{"compound": "CaAgAuSiTe3Se", "space_group": "P1, #1", "method": "PET-OMat-S (machine-learned potential)", "formation energy [eV per atom]": -0.50}